{"compound": "MoReS4", "space_group": "#12", "system": "two-dimensional structure, number of layers: 2", "method": "r²SCAN", "density of states N(E) averaged over approximately EF ± 0.2 eV [states/eV per atom]": 0.439}
{"compound": "Mn2IrGe", "space_group": "#216", "system": "(110) surface plane, slab thickness = 4.1 Å", "method": "MACE-MPA-0 (machine-learned potential)", "surface energy per unit area [J m-2]": 1.3}
{"compound": "delafossite CuAlO2", "space_group": "#166", "method": "PW91", "calculated largest spacing between adjacent energy levels near the Fermi level [eV]": 1.975, "calculated HOMO-LUMO gap [eV]": 1.975}
{"compound": "CoNiGeSi", "space_group": "#4", "method": "PET-OMat-S (machine-learned potential)", "bulk modulus [GPa]": 173}